Calculated properties

crystal; space group; system; method; remark; result; expt.
cubic perovskite strontium titanium oxide; -; lanthanum incorporated on the strontium sublattice (La_Sr), 1 out of 8; rSCAN; -; "calculated widest gap in the density of states around EF 2.472 eV; calculated gap between the highest occupied and lowest unoccupied levels 0.000 eV"; undoped SrTiO3 (Pm-3m): band gap 3.2 eV (298 K)
trigonal WMoSe2Te2; P3m1, trigonal; sulfur incorporated on the selenium sublattice (S_Se) (site 1 of 4), 1 out of 12; PBE0@PBE; -; "calculated widest gap in the density of states around EF 1.702 eV; calculated gap between the highest occupied and lowest unoccupied levels 1.702 eV"; -
trigonal lithium iodate; P3, trigonal; neutral iodine vacancy (V_I), supercell size: 30 atoms; HSE06; -; "calculated widest gap in the density of states around EF 1.919 eV; calculated gap between the highest occupied and lowest unoccupied levels 0.000 eV; net spin magnetic moment per cell 1 μ_B; max. atomic spin moment ms 0.094 μ_B"; undoped LiIO3 (P63): band gap 4.37 eV (298 K)
monoclinic AgFeMo2O8; P2, monoclinic; -; r2SCAN; not the ground state; "calculated widest gap in the density of states around EF 0.618 eV; calculated gap between the highest occupied and lowest unoccupied levels 0.618 eV"; -